compound; space group; case; method; remark; result
zinc blende AlP; -; O_P, 1×10²⁰ cm⁻³ defects in the +1 charge state, O displaced from the lattice site on relaxation, without phonon–carrier scattering; r²SCAN + T-matrix and Boltzmann transport; "this method missed its lab check on dopants that give free carriers; the defect's scattering is probably a little low"; "mean phonon-defect scattering rate at 1 THz (force-constant perturbation only) 0.16 ns⁻¹; mean phonon-defect scattering rate at 1.5 THz (force-constant perturbation only) 0.99 ns⁻¹; mean phonon-defect scattering rate at 2 THz (force-constant perturbation only) 4.4 ns⁻¹; mean phonon-defect scattering rate at 3 THz (force-constant perturbation only) 61 ns⁻¹; mean phonon-defect scattering rate at 4 THz (force-constant perturbation only) 82 ns⁻¹; mean phonon-defect scattering rate at 6 THz (force-constant perturbation only) 110 ns⁻¹"
Si; -; Fe_Si, lowest formation energy configuration for each q; DFT (r2SCAN); -; isotropic elastic dipole in charge state -1 with the Fermi level at the VBM (positive for lattice expansion) 1.0 eV
zinc blende SiGe; F-43m; C_Si–V_Si, alloy with ordered site occupancy, spin-only moment 1 μ_B at charge state -1, 0 μ_B at charge state -2; r²SCAN + one-dimensional multiphonon theory with HSE06 coupling; "the spin is unsure; the same atoms are lower as another defect; from an extrapolated curve; other routes probably dominate; such values missed their lab check badly, and real capture can be far faster"; direct MPE hole capture cross section at room temperature (initial charge -2) 6.3e-21 cm²
amorphous In-Ga-Zn oxide (In:Ga:Zn = 1:4:1); -; "In atom (bonded to 5 O; 2.91 Å from the defect) at an O vacancy (charge +2; the missing O was bonded to 1 In and 2 Ga; nearest metals Ga at 2.1 Å, Ga at 2.3 Å, Ga at 2.5 Å, In at 2.9 Å and Ga at 2.9 Å)"; DFT (r2SCAN); "not checked against measurements; a learned potential made the glass; without the cell's charged background, about 0.2 eV higher per unit of positive charge; with the core hole its sign may differ"; "ΔE_B(In 1s, initial state) with respect to the pristine-film In average 0.17 eV; In 1s binding energy shift in the initial-state approximation, relative to the same atom without the defect -0.05 eV"
wurtzite Al0.75Sc0.25N with 4.17% Zn and 4.17% Si on the cation sublattice; -; zero pressure, one Al32Sc12Si2Zn2N48 SQS; hybrid DFT (HSE06); not checked against measurements; "lattice parameter a 3.220 angstrom; c-axis lattice parameter 5.003 angstrom"
amorphous-phase Al2SiO5; -; reaction Si-O + HF → Si-F + H-O of one molecule with one Si-O bond, local environment of one typical 1.64 Å bond: 4 O around the attacked Si, 1 Si and 1 Al around the departing O, with a 129° bond angle at the latter; PBE0-D3(BJ) on r²SCAN+rVV10 geometries; "the same calculation in r2SCAN+rVV10 missed its lab check on reaction energies; a learned potential made the glass; the search is unsure in glasses with a metal; the molecule splits at another bond first"; energy of reaction from the separated gas molecule and glass, negative when energetically favored 0.23 eV
Ta2AlC MAX phase; P63/mmc; r2SCAN-optimized geometry; PBEsol + Boltzmann transport with a constant mean free path; not checked against measurements; "Δρ_⊥/ρ_0 (orbital, averaged over three axes, Bλ = 100 T·nm) 0.74 %; Δρ_⊥/ρ_0 (orbital, averaged over three axes, Bλ = 1000 T·nm) 29 %; orbital LMR at B × MFP = 100 T nm (mean of three axes) 0.42 %; orbital LMR at B × MFP = 1000 T nm (mean of three axes) 12 %"
amorphous WO3 with 4.1 × 10¹⁴ OH/cm² (model of W native oxide); -; reaction HfCp(OMe)3 → Hf(C5H5)(OMe)2* + OMe* (HfCp(OMe)3 = (cyclopentadienyl)trimethoxohafnium), simulation cell cross-section 1.46 nm²; optB88-vdW//r²SCAN+rVV10; "not checked against measurements; one patch of a glass that a learned potential made; other bonds change too"; adsorbed-product state energy with respect to the isolated reactants -1.77 eV
loss of H from cyclo[C(CH(CH3)2)CHCHC(CH3)(O)CHCH]* to the surface, giving cyclo[C(CH(CH3)2)CHCC(CH3)(O)CHCH]* + H*, on Ru(10-15); -; -; r²SCAN+rVV10//rev-vdW-DF2; the same calculation in rev-vdW-DF2 missed its lab check; intrinsic activation energy of the surface step, from the adsorbed reactant 0.58 eV
elementary step H2* → 2H* on Rh(111) in the presence of 2.5 acac* per nm²; -; 1.57 nm² cell, acac: acetylacetonate; rev-vdW-DF2; this method missed its lab check on clean surfaces' barriers; "intrinsic activation energy of the surface step, from the adsorbed reactant 0.05 eV; E_a of the reverse step, with the products adsorbed apart as the reference 0.35 eV; saddle-point energy with respect to the gaseous reactant -0.30 eV"
reaction SiF2Cl2(g) + e⁻ → SiF2Cl⁺(g) + Cl(g) + 2e⁻; -; -; r²SCAN-D4//ωB97X-D3(BJ); not checked against measurements; thermochemical threshold at 0 K 13.50 eV
Al3Ti; I4/mmm; (110) surface plane, outer planes as cut: AlTi/Al2/AlTi/Al2 at depths of 0.0/1.4/2.7/4.1 Å, axes: 3.8 × 3.8 × 8.6 Å; rev-vdW-DF2; not checked against measurements; WF 4.31 eV
BPSG (Si28B6P4O75 model, Si:B:P = 14:3:2); -; reaction B-O + H2 → B-H + H-O of one molecule with one B-O bond, pre-reactive complex at a 1.37 Å bond chosen as representative, in a 138° B–O–Si bridge, with 3 O on the attacked B and 1 B + 1 Si on the leaving O; r²SCAN+rVV10; the glass is a bond-switching model; "r(B_attacked–O_leaving) 1.37 angstrom; d(B–H) between the attacked atom and the attacking atom from the molecule 2.87 angstrom; interatomic distance between the reacting molecule's attacking H and the migrating H 0.75 angstrom; separation between the departing oxygen and the hydrogen being transferred 3.55 angstrom"
Li2PtGa; F-43m; r2SCAN-optimized geometry; LAK + Boltzmann transport with a constant relaxation time; "the same calculation in r2SCAN missed its lab check on Hall coefficients for a constant mean free path; the mean Hall coefficient's sign depends on the scattering that is assumed"; initial slope dρ_H/dB of the ordinary Hall resistivity at 295 K (negative if electron-like) 0.625 ×10⁻¹⁰ m³/C
Cu2O(100) slab with 5.6 bridge-bonded OH per nm² (native Cu oxide model); -; "reaction C6H11* + H2 → C6H12 + H* at a full inhibitor layer of 3-hexyne (bound by hexyne + H* → C6H11*; 2.8 per nm²), 10 Pa gas pressure, 1.43 nm² cell"; transition-state theory on r²SCAN+rVV10; "this method missed its lab check on layers' densities and losses; a spin crossing wasn't calculated; with estimated vibrations"; "common logarithm of the net per-site reaction rate in s⁻¹ at 150 °C, competition from other reactions ignored -19.1; common logarithm of the net per-site reaction rate in s⁻¹ at 250 °C, competition from other reactions ignored -14.7; common logarithm of the net per-site reaction rate in s⁻¹ at 350 °C, competition from other reactions ignored -11.7; common logarithm of the net per-site reaction rate in s⁻¹ at 450 °C, competition from other reactions ignored -9.5"
c-In2O3; -; Ir_In, 8a site, CN = 6 (O), d_avg = 2.18 Å; hybrid DFT (HSE06); a lower state may be missing; "ZPL position for electron capture by a center of charge +2 1.48 eV; relaxation energy E_rel (electron capture, initial charge +2) 0.72 eV; mean phonon energy of the q → q − 1 electron-capture transition with q = +2 70 meV; lower bound to the Huang-Rhys S factor for electron capture at a centre in charge state +2 10.2; classical barrier for nonradiative electron capture in the +2 charge state 0.20 eV; free-to-bound emission peak (radiative electron capture, initial q = +2) 0.76 eV"
(010) face of orthorhombic NiSi (Pnma, b shortest), initially bare, with chlorine adsorbed at an areal density of 10.6 atoms nm⁻²; -; reaction HCl(g) → Cl(surface) + 1/2 H2(g), 1.13 nm^2 surface supercell; rev-vdW-DF2//r²SCAN+rVV10; "not checked against measurements; a rebuilt layer, which a real surface needn't reach; the starting surface has a lower form"; coverage-averaged reaction energy, 0 → this coverage -0.99 eV
gas-phase ion-pair formation e⁻ + IrCp(py) → Ir(py)⁺ + Cp⁻ + e⁻; -; py: pyridine; PBE0-D3(BJ)//ωB97X-D3(BJ); not checked against measurements; thermochemical threshold at 0 K 9.84 eV
an extra O atom in amorphous W36Si14N50; -; in one cell, at the most stable site, with nearby atoms Si 1.66, W 2.16, W 2.60, W 2.61 Å away; DFT (r2SCAN); a learned potential made the glass; "AIM charge of O -1.45 e; approximate partial volume of O 3.7 Å^3; largest single-atom displacement in the host matrix (species: W) 0.17 angstrom"
gas-phase dissociative ionization e⁻ + GeMeF3 → GeMeF2⁺ + F + 2 e⁻; -; -; CCSD(T)//ωB97X-D3(BJ); not checked against measurements; thermochemical threshold at 0 K 13.88 eV
clean NiAl(110) surface; -; reaction HfCl4 → HfCl3* + Cl*, 10 Pa gas pressure, 0.92 nm² cell; transition-state theory on optB88-vdW//r²SCAN+rVV10; r2SCAN+rVV10 missed its lab check on sticking probabilities; "Arrhenius activation energy of the reaction from the adsorbed state at 250 °C 0.45 eV; log10 of the rate constant from the adsorbed state in s⁻¹ at 250 °C 8.5; log10 of the back-reaction rate constant in s⁻¹ at 250 °C 12.1; log10 of forward reaction events per site per second at 250 °C, disregarding the reverse reaction 4.1"
Al(CH3CH(CH2)CH3)(Cp)_ads → Al(Cp)_ads + CH3CH(CH2)CH3_ads on Al3Sc(111) (Al/Sc termination, Cp = cyclopentadienyl); -; -; rev-vdW-DF2; -; "transition-state Al–C bond length for the bond being broken 2.44 angstrom; magnitude of the TS imaginary frequency with the slab atoms held fixed 107 cm⁻¹; net Bader charge of the adsorbate at the transition state -0.80 e; zero-point energy correction to the forward activation energy -0.01 eV"
amorphous In-Ga-Zn oxide (In:Ga:Zn = 1:3:2); -; "O atom (bonded to 3 Ga; 2.92 Å from the defect) at an O vacancy holding one H (charge +1; as H on metal; the missing O was bonded to 1 In and 2 Ga; nearest metals Ga at 1.8 Å, In at 2.1 Å, Ga at 2.8 Å, Ga at 3.2 Å and Ga at 3.2 Å)"; DFT (r2SCAN); "not checked against measurements; a learned potential made the glass; without the cell's charged background, about 0.2 eV higher per unit of positive charge; with the core hole its sign may differ"; "ΔE_B(O 1s, initial state) with respect to the pristine-film O average 0.79 eV; O 1s binding energy shift in the initial-state approximation, relative to the same atom without the defect 0.04 eV"
gaseous ZrMeCl2⁻; -; singlet, anion of: dichloro(methyl)zirconium; ωB97X-D3(BJ); a ground state's spin is unsure; "Zr–C distance 2.241 angstrom; zirconium–chlorine distance (centre to ligand) 2.417 angstrom; min ∠C-Zr-Cl 110 °; widest C–Zr–Cl angle 117 °; Cl–Zr–Cl angle 132 °"
Hf0.5Zr0.5O2 (polar orthorhombic Pca2₁) doped with Sc on 12.5% of the cation sublattice and charge-balanced by vacancies on 3.12% of O sites; -; (001) film, 0% epitaxial strain, one Hf14Zr14Sc4O62 SQS supercell; DFT (PBEsol); not checked against measurements; "one third of the trace of the static dielectric tensor at fixed strain 28.1; static relative permittivity ε_r along the film normal at constant strain 36.7; mean electronic dielectric constant 5.22; static k value along the long a-axis at fixed strain 21.3; static relative permittivity ε_r along the b axis at constant strain 26.4; low-frequency dielectric constant along [001], the polar axis, at constant strain 36.7"
a-SiO2 functionalized with OH at 4.1 groups/nm²; -; "F atom (in FN; bonded to N; accepting an H bond from O) of reacted NF3 (split into FNO (with O from the slab, with no bond to the surface) and 2 × F (on Si)), coverage 0.69 × 10¹⁴ cm⁻²"; r²SCAN ΔSCF on r²SCAN+rVV10 geometries; "its lab check passed, but had no case like this; one small patch, and a learned potential made the glass; the surface is metastable, as it has a lower form; other products may be lower; less sure, as electrons probably drifted into a level that the hole pulls down"; binding energy E_b of the fluorine 1s level with respect to the vacuum level of the surface without adsorbates (calibrated to one measured line) 690.71 eV
wurtzite AlN; P63mc; interstitial C, charge -2, Cs symmetry, local vibrational mode: the 2nd highest of 2; HSE06 at r²SCAN's lattice; may lie within the host's longitudinal optical band; ν_harm 914 cm⁻¹
bare TiN(100); -; reaction acetone → C3H5O* + H* (by C-H scission, on the surface's metal atoms), 1.16 nm² cell, gas at 10 Pa; transition-state theory on r²SCAN+rVV10; "this method missed its lab check on sticking probabilities; assumes that the H is carried off"; "common logarithm of the net per-site reaction rate in s⁻¹ at 150 °C, competition from other reactions ignored 1.9; common logarithm of the net per-site reaction rate in s⁻¹ at 250 °C, competition from other reactions ignored 2.2; common logarithm of the net per-site reaction rate in s⁻¹ at 350 °C, competition from other reactions ignored 1.8; common logarithm of the net per-site reaction rate in s⁻¹ at 450 °C, competition from other reactions ignored 1.5"
a-InGaZnO (In:Ga:Zn = 2:1:2); -; Zn atom (bonded to 4 O at 1.87 to 2.16 Å), defect-free, melt-quenched sample 4; r²SCAN with semicore states; "such values missed their lab check; a learned potential made the glass; the sign means little, as η is near 1"; C_Q(⁶⁷Zn) -27.5 MHz
amorphous HfO2 on an amorphous Al2O3 substrate; -; "O atom (bonded to 3 Hf at 2.04 to 2.36 Å; 4.7 Å from the defect's centre; 3.3 Å into the amorphous HfO2 from the interface) at an O vacancy (charge 0; 4.1 Å into the amorphous HfO2 from the interface) in a stack"; PBEsol ΔSCF on HSE06 geometries; "atoms' shifts narrowly missed their lab check; one small model of the interface"; "O 1s XPS peak shift toward higher binding energy from the average position inside the amorphous HfO2 before the defect is introduced -0.35 eV; initial-state contribution to the O 1s core-level shift relative to the mean line position inside defect-free amorphous HfO2 -0.23 eV; core-hole relaxation contribution to the O 1s chemical shift vs. the defect-free a-HfO2 interior average -0.12 eV"
gaseous SiCpCl3; -; name: trichloro(cyclopentadienyl)silane; B2GP-PLYP-D3(BJ)//ωB97X-D3(BJ); not checked against measurements; "vertical IE 8.81 eV; adiabatic IE 8.45 eV; adiabatic EA 0.37 eV; VDE (anion) 2.48 eV"
beta-Si3N4; -; Ge_N, on N bonded to 3 Si at 1.73 Å on average, magnetization 1 μB per cell at charge +2 and 0 μB per cell at charge +1; DD-r²SCAN + one-dimensional multiphonon theory with HSE06 coupling; "one charge is never the lowest (negative U); such values missed their lab check badly, and real capture can be far faster"; direct MPE hole capture cross section at room temperature (initial charge +1) 1.1e-21 cm²